DFT-r2SCAN run on Zn4ZrSc5 (P4/mmm) (remark: metallic, and in good metals electrons carry most of the heat) finished: electronic thermal conductivity by Wiedemann Franz at 300 K = 13 W/(m K), bulk over shear modulus = 1.63, longitudinal sound speed = 5.45 km/s, transverse sound speed = 3.17 km/s, mean sound speed = 3.51 km/s, Debye temperature = 388 K, minimum lattice thermal conductivity = 0.90 W/(m K)
DFT-r2SCAN run on Fe2CoIr9 (P4/mmm) finished: field gradient Vzz (Fe) = -0.58 ×10²¹ V/m², field gradient's asymmetry (Fe) = 0.00, field gradient Vzz (Co) = -2.12 ×10²¹ V/m², field gradient's asymmetry (Co) = 0.00, quadrupole coupling size (Co) = 21.5 MHz, highest NQR line (Co) = 4.60 MHz